First-principles data

formula	symmetry	theory	mean Sr–neighbor distance (12 nearest neighbors) [Å]	mean Ca–neighbor distance (12 nearest neighbors) [Å]
Bi6CaIn3Sr2	No. 12	DFT-PBEsol	3.482	3.438